Simulation summary

Within r2SCAN, a (001) slab of MgGa₂SiAs₄ [I4̄2m] (a half layer of Ga termination above 2 As, from the bulk band edges) is found to have an ionization potential of 5.1 eV.

A (001) slab of BaSr(O₂)₂ [C2/m] (SrO₂ termination above O, from the bulk band edges) was studied in r2SCAN, where its EA equals 0.1 eV.

Within r²SCAN+rVV10 with HSE06 band edges, As2SeS2 [P21/c] is found to have a p-type Fermi-level pinning energy relative to the valence band maximum of -0.06 eV and an n-type Fermi-level limit below the conduction band edge of -0.05 eV.

A S-site vacancy in Bi₃In₅S₁₂ [C2/m] (4i site at (0.19, 0, 0.35)) was studied in r²SCAN with HSE06 band edges (remark: further charges may be stable), where its (2+/0) charge transition level above the VBM equals 1.59 eV and its (2+/0) charge transition level below the CBM equals 0.49 eV.